When polar o-Hf0.5Zr0.5O2 with 6.25% of the cations replaced by Ti (coherently strained (111) film, +1% biaxial, disorder represented by one Hf15Zr15Ti2O64 quasirandom cell, single ferroelectric domain, 1-axis long, 3-axis parallel to the fluorite-referenced polarization) is calculated with DFT (LDA) (remark: not checked against measurements), the substrate-clamped piezoelectric constant d33,f in the out-of-plane direction is -0.87 pm/V.
When sulfur incorporated on the nitrogen sublattice in GaN (optimal growth conditions for doping, S at -1.28 eV and N at -1.03 eV on a chemical-potential scale where the pure elements are 0) is calculated with r²SCAN with HSE06 band edges (remark: not converged with the cell's size; not checked against measurements), the formation energy (charge +1, Fermi level at VBM) is -0.76 eV and the formation energy for E_F in the middle of the band gap is 0.84 eV.
We ran HSE06 on r²SCAN geometries on a Ga atom (bonded to 4 O and 1 H; to 5 O without the defect; 2.09 Å from the defect) at an O vacancy holding one H (charge +1; as H on metal; the missing O was bonded to 3 Ga; nearest metals Ga at 1.8 Å, Ga at 2.2 Å, Ga at 2.3 Å, Ga at 2.8 Å and Ga at 3.4 Å) in a-In-Ga-O (cation ratio In:Ga = 1:5) (remark: such values missed their lab check; a learned potential made the glass) and found that its C_Q(⁷¹Ga) is -23.5 MHz.
When an oxygen–zirconium divacancy (V_O–V_Zr) in monoclinic ZrO2 (charge -3, spin 1/2, on the O site with 3 Zr at a mean 2.09 Å, about C1 symmetry, nucleus: Zr with 6 O at 2.05 to 2.27 Å, 3.43 Å from the atom with the most spin) is calculated with PBEsol on HSE06 geometries (remark: hardly checked against measurements for such a metal; much of the isotropic part may be the PAW potential's error; the isotropic part is numerically unsure by about 3 MHz; the orbital term is left out, and may be large; the isotropic part lacks core polarization), the isotropic component of the ⁹¹Zr hyperfine tensor is -58.8 MHz.
We ran DFT-HSE06 on YAu3 (space group Pmmn) (after r2SCAN structural relaxation, unit cell with a < c < b) and found that its ρ₀λ product along a (constant mean free path approximation) is 15.3 ×10⁻¹⁶ Ω m², its product of bulk resistivity and electron mean free path for current along b, with constant mean free path is 13.5 ×10⁻¹⁶ Ω m², its product of bulk resistivity and electron mean free path for current along c, with constant mean free path is 20.2 ×10⁻¹⁶ Ω m² and its ρλ (constant λ, from direction-averaged σ) is 15.9 ×10⁻¹⁶ Ω m².
When substoichiometric antipolar Pbca Hf0.75Zr0.25O2 missing 3.12% of its oxygen atoms, with the vacancies uncompensated (stress-free, Hf24Zr8O62 SQS supercell, one configuration) is calculated with r²SCAN+rVV10, the cell volume per cation is 32.94 Å3.
When the (10-19)[1-210] symmetric tilt grain boundary in hcp Ru is calculated with DFT-r2SCAN, the r_max of interstitial sites (site centre to nearest nucleus) is 2.09 angstrom.
We ran rev-vdW-DF2 on the reaction SiH2F* → SiH2* + F* on Si-terminated PtSi(011) (axes b < a < c) and found that its F–Si distance in the transition state, breaking bond is 2.20 angstrom, its ν_imag of the transition state (magnitude, slab frozen) is 112 1/cm, its net Bader charge of the adsorbate at the transition state is -0.15 e and its ZPE correction to the forward barrier is -0.03 eV.